formula & system & method & shortest bond length Co-Co [Å] & longest bond length Co-Co [Å] & bond length Co-C (to the adsorbate) [Å] & bond length Co-Co (to the adsorbate) [Å] \\
\hline
clean (0001) surface of cobalt & surface Co atom (bonded to 9 Co, and to C and Co of the adsorbate; level with the adsorbate-free surface's top heavy atom; one of 2 alike) beside intact adsorbed CoCp(CO)2, θ = 1.19 nm⁻² & r²SCAN+rVV10 & 2.41 & 2.57 & 2.02 & 2.49 \\